* Pb$_3$Se$_2$Te in No. 15, -2.4% biaxial strain in the (100) plane, other dimensions held: PBE mean nearest-neighbor separation 3.072 Å, d$_{min}$(Te–first shell) 3.173 Å, maximum distance from Te to its first-shell neighbors 3.211 Å
* BiCs$_3$ in No. 225, on the lattice of Rb3Bi: PBEsol mean nearest-neighbor separation 3.860 Å, ⟨d⟩ from the Cs site to its 8 NNs 3.860 Å
* MnP-type GeNi, +3% shear strain between [001] and [100]: PBEsol mean nearest-neighbor separation 2.324 Å, d$_{min}$(Ge–first shell) 2.301 Å, maximum distance from Ge to its first-shell neighbors 2.522 Å
* MgO$_6$Zn$_5$ in No. 156, on the lattice of CdZn5O6: PBE mean nearest-neighbor separation 2.038 Å, ⟨d⟩ from the Mg site to its 4 NNs 2.028 Å
* EuO$_2$Sr in No. 10, +3.6% uniaxial strain along [001], other dimensions held: PBE mean nearest-neighbor separation 2.574 Å, d$_{min}$(O–first shell) 2.555 Å, maximum distance from O to its first-shell neighbors 2.640 Å
* A15 Mo3Ga in Pm-3n, +2.25% biaxial strain in the (001) plane, other dimensions held: PBE mean nearest-neighbor separation 2.583 Å, d$_{min}$(Ga–first shell) 2.789 Å, maximum distance from Ga to its first-shell neighbors 2.835 Å
* WPCl, sheet: PBEsol mean nearest-neighbor separation 2.453 Å, thickness t measured between outermost atomic centres 3.351 Å, unit-cell edge length a 3.114 Å, ⟨d⟩ from the Cl site to its 3 NNs 2.470 Å
* C-type Lu$_2$O$_7$Si$_2$, +2.4% uniaxial strain along [100], other dimensions held: PBEsol mean nearest-neighbor separation 1.748 Å, d$_{min}$(O–first shell) 1.641 Å, maximum distance from O to its first-shell neighbors 1.650 Å